DFT results

When B on Mg's site next to Ti on Mg's site in MgO (Fm-3m) (charge 0, spin 3/2, about C1 symmetry, nucleus: B with 3 O at 1.51 to 1.54 Å and 3 Mg at 2.51 to 2.54 Å, part of the defect, 3.03 Å from the atom with the most spin) is calculated with r2SCAN on HSE06 geometries (remark: a state with opposed spins is lower; the ground state is unsure; in a test radical the isotropic part was over 25% off the all-electron value), the isotropic component of the boron-11 hyperfine interaction is 236 MHz and the b(¹¹B) (A∥ = a + 2b) is 12.4 MHz.

When the Mn(B) defect in BN (boron nitride) (#216) (charge +2, spin 1, about Td symmetry, nucleus: B with 4 N at 1.56 to 1.58 Å, 4.44 Å from the atom with the most spin, mean of 12 alike) is calculated with DD-PBE0 on HSE06 geometries, the isotropic component of the boron-11 hyperfine interaction is 0.06 MHz, the b(¹¹B) (A∥ = a + 2b) is 0.29 MHz, the CQ(¹¹B) is 0.32 MHz and the Voronoi spin population of the atom is 0.000 electrons.